| Formula | Symmetry | Case | Theory | Remark | Result |
|---|---|---|---|---|---|
| GaAuSe2 | #121 | - | r2SCAN+D3(BJ)-ATM+SOC | - | hole effective mass m_h* harmonically averaged over directions 0.581 m0 |
| Li2SiF6 | #150 | - | r2SCAN+D3(BJ) | doubtful | hole effective mass m_h* harmonically averaged over directions 4.546 m0 |
| Zn2HgCdS3Se | #8 | - | DFT-PBEsol | - | hole effective mass m_h* harmonically averaged over directions 0.234 m0; Voigt–Reuss–Hill shear modulus 22.32 GPa; E_VRH 60.11 GPa; highest phonon frequency at q = 0 for the cell used in the calculation 311.3 1/cm; mixing energy relative to Hg2Zn2S3Se and Cd2Zn2S3Se in the Cm structure -1.726 meV atom⁻¹; Poisson's ratio (Hill) 0.346 |
| MgBa2S2I2 | #139 | - | DFT-PBEsol | - | hole effective mass m_h* harmonically averaged over directions 0.862 m0; Voigt–Reuss–Hill shear modulus 19.56 GPa; E_VRH 49.62 GPa; C11 73.44 GPa; C12 27.78 GPa |
| AlB2PAs2 | #44 | - | DFT-PBEsol | - | hole effective mass m_h* harmonically averaged over directions 0.261 m0; Voigt–Reuss–Hill shear modulus 82.57 GPa; E_VRH 200.2 GPa; Poisson's ratio (Hill) 0.212; Vickers hardness H_V from an empirical formula 12.47 GPa |
| HgCsBrICl | #11 | - | DFT (r2SCAN) | - | hole effective mass m_h* harmonically averaged over directions 1.577 m0 |
| Ga4InNAs4 | #160 | - | HISS | doubtful: the gap is so narrow that the bands may be inverted | hole effective mass m_h* harmonically averaged over directions 0.113 m0 |
| GaSeTe | #1 | - | HSEsol | - | hole effective mass m_h* harmonically averaged over directions 0.374 m0 |
| Mn2GeBr6 | #12 | freestanding sheet, 1L | r2SCAN+rVV10 | - | hole effective mass m_h* harmonically averaged over directions 1.277 m0; highest spin magnetic moment among all atomic sites 4.609 μB |
| AlGaSe3 | #9 | - | DFT-PBEsol | - | hole effective mass m_h* harmonically averaged over directions 0.401 m0 |
| AgCd2AlS4 | Ama2 | - | r2SCAN+D3(BJ) | - | hole effective mass m_h* harmonically averaged over directions 0.498 m0 |
| B5P2AsBiSb | #1 | - | rSCAN | - | hole effective mass m_h* harmonically averaged over directions 0.325 m0 |
| Se5S3 | #1 | - | rev-vdW-DF2 | doubtful: the gap is so narrow that the bands may be inverted | hole effective mass m_h* harmonically averaged over directions 0.275 m0 |
| Li2RaGeTe3Se | Cm | - | DFT-PBEsol | - | hole effective mass m_h* harmonically averaged over directions 0.574 m0; mixing energy relative to Li2RaGeSe4 and Li2RaGeTe4 in the I-42m structure 8.692 meV atom⁻¹ |
| Sr3CaAu2P2 | Cm | - | DFT (r2SCAN) | doubtful | hole effective mass m_h* harmonically averaged over directions 1.583 m0 |
| Pb5S2SeTe2 | #12 | - | DFT (r2SCAN) | - | hole effective mass m_h* harmonically averaged over directions 0.162 m0 |